Calculated properties

Compound & Space group & System & Functional & Remark & Result \\
\hline
amorphous 10:1:1 indium-gallium-zinc oxide & - & O atom (of a hydroxyl; neighbours In at 2.11 Å (which has 6 O), In at 2.14 Å (6 O); H at 0.983 Å; 0.98 Å from the defect) at interstitial H (charge -1; as a hydroxyl; nearest metals In at 2.6 Å, Ga at 2.7 Å, In at 2.7 Å, In at 3.1 Å and Zn at 3.2 Å) & LAK on r2SCAN geometries & such values missed their lab check; a learned potential made the glass; metals trap two of the electrons, and in HSE06 such forms are almost never as stable as charge +1; includes a lasting rearrangement of the glass & nuclear quadrupole coupling constant C_Q of ¹⁷O -6.28 MHz; η (EFG) 0.65 \\
the gas-phase dissociative ionization e⁻ + Al(SiH3)3 → Al(SiH3)2⁺ + SiH3 + 2 e⁻ & - & - & PBE0-D3(BJ)//ωB97X-D3(BJ) & not checked against measurements & 0 K thermochemical threshold energy 9.21 eV \\
α-PbO$_2$-structured TiO$_2$ with 2 Sc_Ti and 1 W_Ti substitutions in 8 formula units & - & stress-free P1 structure, lowest-energy arrangement identified & r2SCAN+rVV10 & not checked against measurements; the α-PbO2-type cell's phonons weren't tested & mean Ti–X distance (X = bonded atom) 1.931 Å; ECoN(Ti) 5.3; mean W–X distance (X = bonded atom) 1.893 Å; ECoN(W) 5.5; mean Sc–X distance (X = bonded atom) 2.102 Å; ECoN(Sc) 5.8 \\
clean (110)-oriented molybdenum surface & - & recoil ejection of Mo from the surface, 0.84 nm² cell at 0 K, one run after an energy transfer of 8.041 eV knocks the outermost Mo outward along the normal, initially 10 Mo–Mo bonds to the surface & r2SCAN molecular dynamics & - & Mo height change z(14.4 fs) − z(0) 0.57 Å; Mo height change z(26.79 fs) − z(0) 1.01 Å; Mo height change z(43.26 fs) − z(0) 1.55 Å; Mo height change z(62.05 fs) − z(0) 2.08 Å; Mo height change z(80.08 fs) − z(0) 2.52 Å; Mo height change z(105.96 fs) − z(0) 3.05 Å \\
beta-Ga$_2$O$_3$ & - & oxygen vacancy adjacent to substitutional carbon on the oxygen site, charge +1, spin 1/2, on the O site with 3 Ga at a mean 1.91 Å and the O site with 4 Ga at a mean 2.01 Å, about Cs symmetry, nucleus: Ga with 4 O at 1.79 to 2.04 Å, part of the defect, 4.96 Å from the atom with the most spin & PBEsol on HSE06 geometries & this charge is never the stable one & e²qQ/h for ⁶⁹Ga 58.5 MHz; atomic spin population (Voronoi partitioning) 0.000 electrons \\
gaseous ZnMe(SiMe3) & - & name: methyl(trimethylsilyl)zinc & ωB97M-V//ωB97X-D3(BJ) & - & E(cation, optimized) − E(cation, neutral geometry) -0.55 eV \\
CH$_3$C(CH$_3$)OH* dissociation to CH$_3$C(CH$_2$)OH* + H* at the (111) surface of rhodium & - & - & rev-vdW-DF2 & this method missed its lab check & activation energy (E$_a$) relative to the adsorbed reactant state 0.52 eV \\
amorphous InGaZnO$_4$ quenched at 3 K/ps & - & Ga atom (bonded to 4 O; 2.68 Å from the defect) at interstitial H (charge +1; as a hydroxyl; nearest metals Zn at 2.4 Å, Zn at 2.5 Å, In at 2.7 Å, Ga at 2.7 Å and Zn at 2.8 Å) & DFT-r2SCAN & such values missed their lab check; a learned potential made the glass; includes a lasting rearrangement of the glass & ⁷¹Ga quadrupole coupling constant (C_Q) 25.3 MHz; η (EFG) 0.06 \\
O$_2$ on clean hexagonal La$_2$O$_3$(0001) & - & molecularly adsorbed at 0.83 per nm² & r2SCAN+rVV10 & - & shortest adsorbate–surface O–La distance 3.01 Å; largest O-O bond length change, adsorbed minus free molecule 0.000 Å \\
an extra Ni atom in organosilicate glass (SiCOH) with two methyl groups to three Si & - & charge -1, Fermi level at mid-gap, mean over cells' lowest sites & PBEsol on r2SCAN geometries & not checked against measurements; the glass is a bond-switching model; an electronic state is unsure & solution energy relative to bulk Ni 5.34 eV; incorporation energy relative to an isolated Ni atom -0.12 eV \\
a free-standing (111) film of 8 cation layers cut from polar orthorhombic (Pca21) Hf0.5Zr0.5O2 & - & polar axis c, Hf and Zr in alternate planes, with 4 H2O taken up on each face per 45 Å² cell & one-shot HSE06 on r2SCAN+rVV10 orbitals and geometries & not checked against measurements & relative energy of the parent bulk polymorph, referenced to bulk monoclinic P21/c 66.1 meV per cation \\
TiSi$_2$(001) (Strukturbericht C54, clean surface) & - & C atom (bonded to O and W, and to Ti of the surface) of intact adsorbed W(CO)6, adsorbed at a surface density of 0.64 × 10¹⁴ per cm² & PBEsol ΔSCF on r2SCAN+rVV10 geometries & its lab check passed, but had no case like this; the thin slab distorts; the surface is metastable, as it has a lower form; at best metastable, as a reacted form is lower & C 1s binding energy (referenced to the Fermi level, calibrated to one measured line) 285.64 eV \\
GaN(0001)–Al$_2$O$_3$ interface structure & - & O atom (bonded to 4 Al at 1.86 to 2.07 Å; 2.8 Å from the defect's centre; 3.8 Å into the amorphous Al2O3 from the interface at the N face (000-1) of GaN) at interstitial H (charge -1; 5.0 Å into the amorphous Al2O3 from the interface at the N face (000-1) of GaN) in a stack & r2SCAN ΔSCF on HSE06 geometries & atoms' shifts narrowly missed their lab check; one small model of the interface; the glass has partly ordered & O 1s binding energy shift relative to the average inside the defect-free amorphous Al$_2$O$_3$ -0.85 eV \\
CH$_3$CH(CH)NCHCH(ads) on the mixed Ni–Si termination of NiSi(010) (unit cell edges b < a < c) & - & - & rev-vdW-DF2 & - & Bader charge on the adsorbate (net) -2.16 e; adsorption-induced work function change at a coverage of one adsorbate per 1.16 nm² -0.74 eV; highest-frequency harmonic mode of the adsorbate 3052 cm-1 \\
Si-alloyed SrHfO$_3$ perovskite with 1 Si on the Hf sublattice per 8 formula units & - & unstressed R-3 structure, pseudo-cubic axes ordered a ≤ b ≤ c & PBEsol on r2SCAN+rVV10 geometries & not checked against measurements & site-averaged aa component of the Si Born effective charge tensor 4.65 e; average Born effective charge of Si along the b axis 4.65 e; ⟨Z*$_{cc}$⟩ of Si 4.65 e; site-averaged aa component of the O Born effective charge tensor -2.69 e; average Born effective charge of O along the b axis -2.69 e; ⟨Z*$_{cc}$⟩ of O -2.69 e \\
amorphous In2O3 & - & O atom (neighbours In at 2.09 Å (which has 6 O), In at 2.14 Å (5 O), In at 2.17 Å (6 O), In at 2.20 Å (5 O); 3.01 Å from the defect) at an O vacancy (charge 0; the missing O was bonded to 4 In; nearest metals In at 1.6 Å, In at 1.8 Å, In at 2.2 Å, In at 2.5 Å and In at 3.6 Å) & HSE06 ΔSCF on r2SCAN geometries & not checked against measurements; a learned potential made the glass & XPS chemical shift ΔE$_b$ of the O 1s level relative to its mean in the defect-free film -0.18 eV \\
CH$_3$ adsorbed on the Ru(0001) surface & - & - & detailed balance with unit sticking on rev-vdW-DF2 & this method missed its lab check on binding energies & log10 of the rate constant for desorption in s⁻¹ at 200 °C -9.2; log10 of the rate constant for desorption in s⁻¹ at 300 °C -4.7; log10 of the rate constant for desorption in s⁻¹ at 400 °C -1.6 \\
amorphous Al$_2$O$_3$ surface with an OH density of 7.2 nm⁻² & - & reaction MoCl5 → MoCl4* + Cl* at a full inhibitor layer of benzotriazole (bound by benzotriazole + OH* → C6H4N3* + H2O; 3.6 per nm²), less one molecule per cell,, 1.11 nm² of surface per supercell & rev-vdW-DF2//r2SCAN+rVV10 & not checked against measurements; a product has no bond to the surface, and might desorb; one patch of a glass that a learned potential made; other bonds change too; the slab has a lower form & ΔE$_{rxn}$ (separated reactants → adsorbed products) -1.78 eV \\
gas-phase reaction Ru(C2Me2)(CO)4 → Ru(C2Me2)(CO)3 + CO & - & C2Me2: 2-butyne & ωB97M(2)//PBE0-D3(BJ) & this method missed its lab check & bond dissociation enthalpy, ΔH_298 94.5 kJ mol⁻¹ \\
Ni_2 on the (101) surface of α-cristobalite SiO$_2$ bearing 4.9 F atoms per nm² & - & - & r2SCAN+rVV10 & this method missed its lab check; reactions weren't searched for, so a lower one may exist & ΔE (surface-bond-breaking vs lowest-energy intact configuration) -0.28 eV \\
cubic rocksalt (B1) Al$_{0.75}$Sc$_{0.25}$N with 8.33% gallium substitution on the cation sublattice & - & zero external stress, random alloy modelled by one Al$_{32}$Sc$_{12}$Ga$_4$N$_{48}$ SQS & r2SCAN+rVV10 & - & volume/cation 18.31 Å^3 \\
one Ni atom on a substrate-free 1T-PtS$_2$ single layer with an isolated S vacancy in the upper atomic plane of S & - & - & HSE06+rVV10 on r2SCAN+rVV10 geometries & the same calculation in r2SCAN+rVV10 missed its lab check & binding strength at the deepest site, measured from the isolated atom (positive if bound) 3.90 eV; energy of the transition state for crossing the sheet, with the free atom as zero -1.50 eV; most favorable site energy, adatom on the perfect sheet as reference -2.10 eV; transition-state energy of through-layer migration, adatom on the pristine layer as reference 0.30 eV \\
aqueous Si-Si cleavage reaction between HF and the Si(SiH$_3$)(OH)F-SiH$_3$ cluster model of silicon & - & 3 additional explicit water molecules, 1 M etchant, associative pathway, not the lowest path found & r2SCAN-D4/SMD//B3LYP-D4 & this method missed its lab check & Gibbs free energy barrier at 25 °C (largest rise from the reactants or any preceding minimum) 75.0 kJ mol⁻¹ \\
one Ru atom on substrate-free graphene with a V$_6$ hole (one C6 ring removed) and one H attached to each of its 6 rim atoms & - & at the saddle point for penetration through the sheet & r2SCAN+rVV10 & a lower path may be missing; an electronic state is unsure & atom-to-midplane distance of the sheet 0.77 Å; net atomic charge of Ru from Bader analysis 0.41 e; Hirshfeld atomic spin moment, Ru 1.32 μB; total magnetisation 2 μB; minimum Ru–H separation 1.77 Å; minimum Ru–C separation 2.05 Å \\
uncovered Ir(111) surface & - & etch step CF4(g) → CF3 (on 1 Ir) + F (on 1 Ir) (CF4 breaking its C-F bond), periodic surface cell, 1.02 nm² in area & r2SCAN+rVV10 & not checked against measurements & energy of adsorption before the reaction step (negative if bound) -0.26 eV; reaction energy relative to the separated reactants -0.30 eV \\
Ir in place of one Cu atom 1.0 Å below the Al-terminated θ-CuAl2(001) surface & - & - & BEEF-vdW on rescaled rev-vdW-DF2 geometries & the same calculation in rev-vdW-DF2 missed its lab check on pure metals & substitution energy E$_{sub}$ (Ir on the Cu site, elemental solid reference states) -1.87 eV; impurity segregation energy, E(this site) − E(same site type 3.5 Å deep) -0.15 eV \\
wurtzite AlN alloyed with Zn and Hf at 8.33% and 8.33% of the cation sites, respectively & - & (0001)-oriented film at +2% biaxial strain, single Al$_{40}$Zn$_4$Hf$_4$N$_{48}$ special quasirandom structure, monodomain & DFT (LDA) & not checked against measurements & stiffness matrix element C11 328 GPa; stiffness matrix element C12 125 GPa; stiffness matrix element C13 119 GPa; stiffness matrix element C33 253 GPa; stiffness matrix element C44 111 GPa \\
Mo substituting for Si at the coincidence interface of tetragonal MoSi2(110) with two sheets of graphene & - & 1 antisite per 0.71 nm² of interface, 4:13 coincidence of surface cells, twist angle 13.9°, in-plane strains of 2.1% and 1.8% in graphene & rev-vdW-DF2 & the same calculation in r2SCAN missed its lab check; an idealized interface, with no sites tried inside the graphene & Rice–Wang strengthening energy per antisite atom on the MoSi$_2$ fracture surface (positive if strengthening, negative if embrittling) 0.13 eV \\
hydroxylated monoclinic ZrO2(-111), with 4.5 bridging OH per nm² & - & reaction MoCl5 → MoCl4* + Cl*, 1.33 nm² cell & HSE06-D3(BJ)//r2SCAN+rVV10 & not checked against measurements; other bonds change too & ΔE$_{rxn}$ (separated reactants → adsorbed products) -4.10 eV \\
W & Im-3m, #229 & H–vacancy complex, equilibrated vacancies, P_H$_2$ = 1 bar, provided no compound phase forms & DFT-r2SCAN & not checked against measurements; it has a very soft mode at the vacancy, so its vibrations are rough & common logarithm of the equilibrium H-to-host atom ratio in solid solution at 100 °C -45.1; common logarithm of the equilibrium H-to-host atom ratio in solid solution at 400 °C -25.9; common logarithm of the equilibrium H-to-host atom ratio in solid solution at 800 °C -16.9 \\
gas-phase dissociative electron attachment e⁻ + MeOCH2CH2OMe → CH3OCHCH2OCH3⁻ (as loosely held pieces) + H & - & parent molecule: 1,2-dimethoxyethane & r2SCAN-D4//ωB97X-D3(BJ) & not checked against measurements & 0 K thermochemical threshold energy 2.55 eV \\
CH2NHC adsorbed on Si-terminated CoSi2(111) & - & - & optB88-vdW//rev-vdW-DF2 & the same calculation in rev-vdW-DF2 missed its lab check & E$_{form}$ (ref. CH$_4$(g), NH$_3$(g), H$_2$(g)) 2.74 eV \\